Computed values

Gaᵢ in wurtzite GaN (charge +2, spin 1/2, about C3v symmetry, nucleus: N with 4 Ga at 1.93 to 1.95 Å, 5.85 Å from the atom with the most spin, mean of 3 alike) was studied in PBEsol on HSE06 geometries (remark: the sign means little, as η is near 1), where its ¹⁴N nuclear quadrupole coupling constant equals 0.11 MHz.

Within r2SCAN on HSE06 geometries, the B_Al–V_Al center in w-AlN (charge 0, spin 3/2, about C1 symmetry, nucleus: N with 3 Al at 1.86 to 1.88 Å, 3.76 Å from the atom with the most spin) is found to have a ¹⁴N nuclear quadrupole coupling constant of 4.40 MHz and a spin density integrated over the atom's Voronoi cell of 0.661 electrons.

Within r2SCAN on HSE06 geometries, the V_O–V_O center in Si₂N₂O (Cmc2₁) (charge -1, spin 1/2, about Cs symmetry, nucleus: N with 3 Si at 1.72 to 1.80 Å, 4.36 Å from the atom with the most spin, mean of 2 alike) is found to have a ¹⁴N nuclear quadrupole coupling constant of -2.15 MHz and a spin density integrated over the atom's Voronoi cell of 0.026 electrons.

Within HSE06, N on O's site next to interstitial H in monoclinic HfO2 (P21/c) (charge +1, spin 1/2, on the O site with 3 Hf at a mean 2.08 Å, about C1 symmetry, nucleus: N with 1 H at 1.03 Å and 3 Hf at 2.17 to 2.50 Å, part of the defect and with the most spin) (remark: this charge is never the stable one; the sign means little, as η is near 1) is found to have a ¹⁴N nuclear quadrupole coupling constant of 4.92 MHz and an EFG asymmetry (V_xx − V_yy)/V_zz of 0.90.